Calculated properties

PBE+D3 run on Si₃C₅ in P4̄3m finished: atomic volume = 9.2 Å³/atom
GGA-PBE run on Al₆PAs₃Sb₂ in P3m1 finished: heat of formation = -0.35 eV atom⁻¹
LAK run on NaFeO2 in C2/m, +1.5% biaxial strain in the (001) plane, other dimensions held finished: largest local magnetic moment (spin contribution) = 4.129 μB; vs experiment: unstrained NaFeO2 (β, Pna21): ordered moment 4.2 μB (for Fe, 290 K)
DFT-LDA run on 2H-PbI₂, -2.25% biaxial strain in (0001), no Poisson relaxation finished: calculated band gap = 1.83 eV; vs experiment: unstrained PbI2 (hexagonal, P-3m1): band gap 2.3 eV (300 K, direct)
PBE+U run on Mn3NiSiO7 in P63 finished: heat of formation = -2.12 eV atom⁻¹
GGA-PBEsol run on TaNb₂C₃ in R32 (remark: without LO-TO splitting) finished: top zone-centre optical mode = 524 1/cm
DFT-LDA run on LiLa4CuO8 in Cmmm finished: directional harmonic mean hole mass ⟨1/mh*⟩⁻¹ = 1.679 m0
PBE+D3(BJ) run on LiBaP in P6̄2m finished: heat of formation = -0.99 eV atom⁻¹